Computed values

Compound; Space group; System; Method; Remark; Result; lab value
Co16 La2 Ti1; R3m; -; PBE; -; net magnetic moment 1.08 μB per atom; -
Hf3 N4 Zr1; C2/m; -3% uniaxial strain along [010]; PBEsol; -; "density of states within about 0.2 eV of the Fermi level 0.287 states/eV per atom; energy relative to the unstrained cell 12.46 meV/atom; uniaxial stress, positive in tension -11.45 GPa"; -
Bi1 Nb1 O6 Pb2; Amm2; -1% biaxial strain in the (010) plane; RPBE; doubtful: it relaxed to a cell whose proportions differ from the given one's by over 8%; "energy relative to the unstrained cell 0.832 meV/atom; mean in-plane stress, positive in tension -0.717 GPa"; -
Ag1 F2 H1 Li2; P-3m1; -; SCAN; doubtful: the gap is so narrow that the bands may be crossed or inverted; theoretical band gap 0.13 eV; -
Ge1 O4 Si1; C2; -1.2% biaxial strain in the (001) plane; PBE; -; "longest distance from Ge to its first shell of neighbours 1.759 Å; strain normal to the (001) plane 0.261 %"; -
Bi1 Ga3 Se2 Te4; R3m; -; optB88-vdW; -; theoretical band gap 0.00 eV; -
rock-salt NbC; -; -; r2SCAN; -; "density of states within about 0.2 eV of the Fermi level 0.353 states/eV per atom; mean Fermi velocity 8.428 10⁵ m/s; shear modulus (Hill average) 216.7 GPa; Young's modulus (Hill average) 528.0 GPa; elastic constant C11 680.5 GPa; elastic constant C12 128.4 GPa"; shear modulus = 188 GPa (B1, 300 K), Young's modulus = 580 GPa, C11 = 620 GPa (rock salt, single crystal), C12 = 200 GPa (rock salt, single crystal)
GaAlO3; R3c; -; revPBE+D3; -; lowest optical phonon at the zone centre (negative if imaginary) 183.5 cm⁻¹; -